Calculated properties

Formula & Symmetry & Case & Theory & Remark & Result \\
\hline
Ba$_{4}$In$_{2}$Te$_{3}$Se$_{5}$ & No. 1 & - & PBEsol & - & D(E) averaged from about 0.4 eV below to about 0.4 eV above E$_{F}$ 0.075 states/eV per atom \\
Zr$_{2}$ZnSi & No. 5 & - & PBEsol & - & D(E) averaged from about 0.4 eV below to about 0.4 eV above E$_{F}$ 0.669 states/eV per atom \\
La$_{3}$Rh$_{2}$C$_{2}$N$_{3}$ & No. 139 & neutral point defect V$_\text{La}$ (13-fold site), supercell of 50 atoms & PBEsol & - & D(E) averaged from about 0.4 eV below to about 0.4 eV above E$_{F}$ 0.269 states/eV per atom \\
Pt5SSe4Te5 & P3m1 & - & HISS & - & D(E) averaged from about 0.4 eV below to about 0.4 eV above E$_{F}$ 0.260 states/eV per atom \\
RhIn$_{2}$ & No. 123 & point defect Ru$_\text{Rh}$, site fraction 1/8 & r2SCAN & - & D(E) averaged from about 0.4 eV below to about 0.4 eV above E$_{F}$ 0.455 states/eV per atom \\
MgAg2Zn & Fm-3m & Au substituting for Mg, 1 in 8 & r2SCAN & - & D(E) averaged from about 0.4 eV below to about 0.4 eV above E$_{F}$ 0.274 states/eV per atom \\
BaCuSi & No. 129 & - & rMS-RPBEl & - & D(E) averaged from about 0.4 eV below to about 0.4 eV above E$_{F}$ 0.525 states/eV per atom \\
Fe$_{3}$Si & No. 123 & neutral point defect V$_\text{Si}$, supercell of 32 atoms & optPBE-vdW & - & D(E) averaged from about 0.4 eV below to about 0.4 eV above E$_{F}$ 0.984 states/eV per atom; electron spin polarization in an energy window around E$_{F}$ 10.12 %; net magnetic moment of the simulation cell (spin only) 29.81 μ_B; maximum local spin moment 2.266 μ_B \\
Ni$_{8}$Cu & No. 139 & - & LDA & - & D(E) averaged from about 0.4 eV below to about 0.4 eV above E$_{F}$ 1.628 states/eV per atom; electron spin polarization in an energy window around E$_{F}$ -52.37 %; maximum local spin moment 0.564 μ_B \\
La$_{2}$Cu$_{2}$GeSn & No. 187 & - & HISS & - & D(E) averaged from about 0.4 eV below to about 0.4 eV above E$_{F}$ 0.197 states/eV per atom \\
Pd4CuGaAs & P4/mmm & neutral Pd-on-Ga antisite, 28-atom cell & EV93 & - & D(E) averaged from about 0.4 eV below to about 0.4 eV above E$_{F}$ 0.360 states/eV per atom \\
BaMn$_{2}$Al$_{9}$ & No. 191 & point defect Sn$_\text{Al}$ (2-fold site), Sn doping level: 3.7% & r2SCAN & - & D(E) averaged from about 0.4 eV below to about 0.4 eV above E$_{F}$ 0.322 states/eV per atom; electron spin polarization in an energy window around E$_{F}$ -48.05 %; net magnetic moment of the simulation cell (spin only) 10.91 μ_B; maximum local spin moment 2.110 μ_B \\
HfZr$_{3}$Pd$_{4}$Ge$_{4}$ & No. 8 & - & PBEsol & - & D(E) averaged from about 0.4 eV below to about 0.4 eV above E$_{F}$ 0.288 states/eV per atom; alloy formation enthalpy from the P63mc parent compounds ZrPdGe and HfPdGe -0.640 meV/atom \\
Ta$_{4}$CuGa & No. 97 & - & HSE06 & - & D(E) averaged from about 0.4 eV below to about 0.4 eV above E$_{F}$ 0.491 states/eV per atom \\
Ba$_{2}$Ag$_{3}$In$_{4}$Ga & No. 115 & - & PBEsol & doubtful: it relaxed to a cell whose proportions differ from the given one's by over 8% & D(E) averaged from about 0.4 eV below to about 0.4 eV above E$_{F}$ 0.547 states/eV per atom \\
MgFe$_{2}$ & No. 194 & - & r2SCAN & - & D(E) averaged from about 0.4 eV below to about 0.4 eV above E$_{F}$ 0.681 states/eV per atom; electron spin polarization in an energy window around E$_{F}$ -51.50 %; maximum local spin moment 2.750 μ_B \\
RuCuAl$_{3}$ & No. 107 & - & OFR2 & - & D(E) averaged from about 0.4 eV below to about 0.4 eV above E$_{F}$ 0.306 states/eV per atom \\
TiMoS$_{3}$Te & No. 156 & - & OFR2 & - & D(E) averaged from about 0.4 eV below to about 0.4 eV above E$_{F}$ 0.402 states/eV per atom \\
Sn$_{3}$Ge$_{3}$Si & No. 8 & neutral point defect V$_\text{Sn}$ (site 5 of 6), supercell of 42 atoms & SCAN & - & D(E) averaged from about 0.4 eV below to about 0.4 eV above E$_{F}$ 0.193 states/eV per atom \\
SrCo$_{3}$Ge$_{2}$ & No. 191 & point defect As$_\text{Ge}$, site fraction 1/12 & r²SCAN-L & - & D(E) averaged from about 0.4 eV below to about 0.4 eV above E$_{F}$ 0.796 states/eV per atom \\
BaNiCu$_{2}$ & No. 166 & point defect Pd$_\text{Cu}$, site fraction 1/16 & r2SCAN & - & D(E) averaged from about 0.4 eV below to about 0.4 eV above E$_{F}$ 0.589 states/eV per atom \\
V$_{4}$Nb$_{2}$MoWTe$_{16}$ & No. 38 & - & rVV10 & - & D(E) averaged from about 0.4 eV below to about 0.4 eV above E$_{F}$ 0.544 states/eV per atom; electron spin polarization in an energy window around E$_{F}$ -5.94 %; max. Γ phonon freq. (computed cell) 272.7 cm-1; maximum local spin moment 1.036 μ_B; alloy formation enthalpy from the Pmm2 parent compounds V$_{2}$NbMoTe$_{8}$ and V$_{2}$NbWTe$_{8}$ -0.805 meV/atom \\
LaCuO3 & R-3c & - & BEEF-vdW & - & D(E) averaged from about 0.4 eV below to about 0.4 eV above E$_{F}$ 0.258 states/eV per atom \\
ZrGe3S2Se6 & P1 & - & LDA (VWN) & - & D(E) averaged from about 0.4 eV below to about 0.4 eV above E$_{F}$ 0.396 states/eV per atom \\
Mg$_{3}$Pd$_{4}$Al & No. 139 & neutral point defect Al$_\text{Pd}$, supercell of 32 atoms & r2SCAN & - & D(E) averaged from about 0.4 eV below to about 0.4 eV above E$_{F}$ 0.340 states/eV per atom \\
RuRh2Ga3 & P4/mmm & neutral Ga vacancy (14-fold site), 24-atom cell & HSE06 & - & D(E) averaged from about 0.4 eV below to about 0.4 eV above E$_{F}$ 0.326 states/eV per atom \\
MnAu$_{7}$ & No. 139 & - & SOGGA & - & D(E) averaged from about 0.4 eV below to about 0.4 eV above E$_{F}$ 0.406 states/eV per atom; maximum local spin moment 4.085 μ_B \\
ScZn$_{2}$Ga & No. 123 & point defect Sn$_\text{Ga}$, site fraction 1/8 & PBEsol & - & D(E) averaged from about 0.4 eV below to about 0.4 eV above E$_{F}$ 0.514 states/eV per atom \\
NbW$_{3}$S$_{8}$ & No. 6 & - & GFN1-xTB (tight binding) & - & D(E) averaged from about 0.4 eV below to about 0.4 eV above E$_{F}$ 0.436 states/eV per atom \\
Y$_{2}$Pd$_{2}$Ga & No. 127 & - & optPBE-vdW & - & D(E) averaged from about 0.4 eV below to about 0.4 eV above E$_{F}$ 0.615 states/eV per atom \\
Ir3Rh15Al16Ga2 & C2/m & far pair & SG4 & - & D(E) averaged from about 0.4 eV below to about 0.4 eV above E$_{F}$ 0.356 states/eV per atom \\
MgIrRhAl & No. 216 & neutral point defect Al$_\text{Ir}$, supercell of 32 atoms & r²SCAN-L & - & D(E) averaged from about 0.4 eV below to about 0.4 eV above E$_{F}$ 0.229 states/eV per atom \\